Calculated properties

amorphous arsenic-antimony-phosphorus-sulfur (50 at.% As, 9 at.% Sb, 9 at.% P and 32 at.% S) by r2SCAN+rVV10 (remark: a learned potential made the glass) => mean Born charge (As) 0.46 e, mean Born charge (P) 1.18 e, mean Born charge (S) -1.84 e, mean Born charge (Sb) 2.84 e
amorphous antimony-selenium-sulfur (40 at.% Sb, 55 at.% Se and 5 at.% S) by r2SCAN+rVV10 (remark: a learned potential made the glass) => mean Born charge (S) -2.35 e, mean Born charge (Sb) 3.33 e, mean Born charge (Se) -2.22 e
amorphous Al43Na29Si28 oxide by r2SCAN+rVV10 (remark: a learned potential made the glass) => mean Born charge (Al) 2.55 e, mean Born charge (Na) 1.09 e, mean Born charge (O) -1.66 e, mean Born charge (Si) 2.98 e
amorphous B45Al32P23 oxide by r2SCAN+rVV10 (remark: a learned potential made the glass) => mean Born charge (Al) 2.83 e, mean Born charge (B) 2.23 e, mean Born charge (O) -1.57 e, mean Born charge (P) 3.48 e
a-(Hf₀.₄₇Zr₀.₄Ti₀.₁₃)O₂ by r2SCAN+rVV10 (remark: a learned potential made the glass) => mean Born charge (Hf) 5.18 e, mean Born charge (O) -2.58 e, mean Born charge (Ti) 4.89 e, mean Born charge (Zr) 5.20 e
amorphous silicon-arsenic-selenium (20 at.% Si, 44 at.% As and 36 at.% Se) by r2SCAN+rVV10 (remark: a learned potential made the glass) => mean Born charge (As) 0.14 e, mean Born charge (Se) -1.29 e, mean Born charge (Si) 2.08 e
a-Si₁₅.₃Y₁₄.₂Al₉.₈O₄₈.₅N₁₂.₁ by r2SCAN+rVV10 (remark: a learned potential made the glass) => mean Born charge (Al) 2.74 e, mean Born charge (N) -2.34 e, mean Born charge (O) -2.04 e, mean Born charge (Si) 3.14 e, mean Born charge (Y) 3.68 e
a-Hf₂₈Al₁₀Si₂O₃₀N₃₀ by r2SCAN+rVV10 (remark: a learned potential made the glass) => mean Born charge (Al) 2.88 e, mean Born charge (Hf) 4.73 e, mean Born charge (N) -3.06 e, mean Born charge (O) -2.53 e, mean Born charge (Si) 3.35 e
amorphous germanium-arsenic-antimony-selenium (12 at.% Ge, 31 at.% As, 9 at.% Sb and 48 at.% Se) by r2SCAN+rVV10 (remark: a learned potential made the glass) => mean Born charge (As) 0.60 e, mean Born charge (Ge) 2.34 e, mean Born charge (Sb) 2.24 e, mean Born charge (Se) -1.42 e
amorphous Hf53Al19Nb17Zr11 oxide by r2SCAN+rVV10 (remark: a learned potential made the glass) => mean Born charge (Al) 3.09 e, mean Born charge (Hf) 5.03 e, mean Born charge (Nb) 5.59 e, mean Born charge (O) -2.39 e, mean Born charge (Zr) 5.12 e
amorphous Sb27Ge17Se56 by r2SCAN+rVV10 (remark: a learned potential made the glass) => mean Born charge (Ge) 2.25 e, mean Born charge (Sb) 2.73 e, mean Born charge (Se) -2.01 e
amorphous Sn67Zn33 oxide by r2SCAN+rVV10 (remark: a learned potential made the glass) => mean Born charge (O) -2.05 e, mean Born charge (Sn) 4.02 e, mean Born charge (Zn) 2.22 e
a-Al₃₁.₄Zr₅Ta₁.₉O₆₁.₈ by r2SCAN+rVV10 (remark: a learned potential made the glass) => mean Born charge (Al) 2.88 e, mean Born charge (O) -1.99 e, mean Born charge (Ta) 5.13 e, mean Born charge (Zr) 4.56 e
a-Hf₂₉.₁Y₅.₁O₆₅.₈ by r2SCAN+rVV10 (remark: a learned potential made the glass) => mean Born charge (Hf) 4.96 e, mean Born charge (O) -2.50 e, mean Born charge (Y) 3.98 e
a-Si₂₆.₅Zr₇.₆La₆O₂₄.₅N₃₅.₃ by r2SCAN+rVV10 (remark: a learned potential made the glass) => mean Born charge (La) 4.16 e, mean Born charge (N) -2.60 e, mean Born charge (O) -2.22 e, mean Born charge (Si) 3.27 e, mean Born charge (Zr) 4.47 e
a-IZO (In:Zn = 90:10) by r2SCAN+rVV10 (remark: a learned potential made the glass) => mean Born charge (In) 3.23 e, mean Born charge (O) -2.15 e, mean Born charge (Zn) 2.15 e
a-Si₁₁.₃Zr₁₀.₂Hf₉.₁Al₇.₂O₄₃N₁₉.₃ by r2SCAN+rVV10 (remark: a learned potential made the glass) => mean Born charge (Al) 2.88 e, mean Born charge (Hf) 4.71 e, mean Born charge (N) -2.71 e, mean Born charge (O) -2.29 e, mean Born charge (Si) 3.37 e, mean Born charge (Zr) 4.82 e
a-Si₁₉.₉B₁₃.₂Zn₃.₇O₆₃.₂ by r2SCAN+rVV10 (remark: a learned potential made the glass; the cells have voids) => mean Born charge (B) 2.25 e, mean Born charge (O) -1.61 e, mean Born charge (Si) 3.24 e, mean Born charge (Zn) 1.96 e
a-Ti₁₆.₃La₆.₉Al₆.₂Nb₅.₂O₆₅.₃ by r2SCAN+rVV10 (remark: a learned potential made the glass) => mean Born charge (Al) 3.15 e, mean Born charge (La) 4.41 e, mean Born charge (Nb) 5.83 e, mean Born charge (O) -2.41 e, mean Born charge (Ti) 4.79 e
a-Si₂₇.₂Ca₁₆O₂₉.₅N₂₇.₃ by r2SCAN+rVV10 (remark: a learned potential made the glass) => mean Born charge (Ca) 2.39 e, mean Born charge (N) -2.30 e, mean Born charge (O) -1.98 e, mean Born charge (Si) 3.05 e
amorphous germanium-silicon-phosphorus-selenium (16 at.% Ge, 11 at.% Si, 6 at.% P and 67 at.% Se) by r2SCAN+rVV10 (remark: a learned potential made the glass) => mean Born charge (Ge) 2.26 e, mean Born charge (P) 1.18 e, mean Born charge (Se) -1.01 e, mean Born charge (Si) 2.27 e
amorphous germanium-tellurium-selenium (48 at.% Ge, 14 at.% Te and 38 at.% Se) by r2SCAN+rVV10 (remark: a learned potential made the glass) => mean Born charge (Ge) 2.16 e, mean Born charge (Se) -2.10 e, mean Born charge (Te) -1.80 e
a-Ti₂₈.₈Nb₃.₉O₆₇.₃ by r2SCAN+rVV10 (remark: a learned potential made the glass) => mean Born charge (Nb) 6.67 e, mean Born charge (O) -2.68 e, mean Born charge (Ti) 5.35 e
a-Si₂₆.₄Ga₈.₃O₆₅.₃ by r2SCAN+rVV10 (remark: a learned potential made the glass) => mean Born charge (Ga) 2.67 e, mean Born charge (O) -1.64 e, mean Born charge (Si) 3.22 e
amorphous Sn51Ga49 oxide by r2SCAN+rVV10 (remark: a learned potential made the glass) => mean Born charge (Ga) 3.07 e, mean Born charge (O) -2.04 e, mean Born charge (Sn) 4.09 e
a-Bi₁₄.₅W₁₂.₆Te₄.₄O₆₈.₅ by r2SCAN+rVV10 (remark: a learned potential made the glass) => mean Born charge (Bi) 4.51 e, mean Born charge (O) -2.14 e, mean Born charge (Te) 3.82 e, mean Born charge (W) 5.15 e
a-Al₂₁.₉Lu₁₂.₉Si₄.₃O₆₀.₉ by r2SCAN+rVV10 (remark: a learned potential made the glass) => mean Born charge (Al) 2.72 e, mean Born charge (Lu) 3.50 e, mean Born charge (O) -1.95 e, mean Born charge (Si) 3.21 e
a-Al₁₆.₆Zr₁₃.₇Hf₅.₈O₆₃.₉ by r2SCAN+rVV10 (remark: a learned potential made the glass) => mean Born charge (Al) 2.98 e, mean Born charge (Hf) 4.83 e, mean Born charge (O) -2.28 e, mean Born charge (Zr) 4.97 e
a-La₂₀.₃Nb₁₄.₁O₆₅.₆ by r2SCAN+rVV10 (remark: a learned potential made the glass) => mean Born charge (La) 4.29 e, mean Born charge (Nb) 5.38 e, mean Born charge (O) -2.47 e
a-Ta₁₅Bi₆.₁Hf₅.₇Ti₅.₁O₆₈.₂ by r2SCAN+rVV10 (remark: a learned potential made the glass) => mean Born charge (Bi) 4.35 e, mean Born charge (Hf) 5.32 e, mean Born charge (O) -2.56 e, mean Born charge (Ta) 6.15 e, mean Born charge (Ti) 4.94 e
amorphous Zn46Ge29Sn25 oxide by r2SCAN+rVV10 (remark: a learned potential made the glass) => mean Born charge (Ge) 3.46 e, mean Born charge (O) -1.96 e, mean Born charge (Sn) 4.02 e, mean Born charge (Zn) 2.19 e
a-Sn₁₁Al₉.₅In₉.₁Ga₈.₃O₆₂.₂ by r2SCAN+rVV10 (remark: a learned potential made the glass) => mean Born charge (Al) 2.90 e, mean Born charge (Ga) 3.03 e, mean Born charge (In) 3.30 e, mean Born charge (O) -2.03 e, mean Born charge (Sn) 3.99 e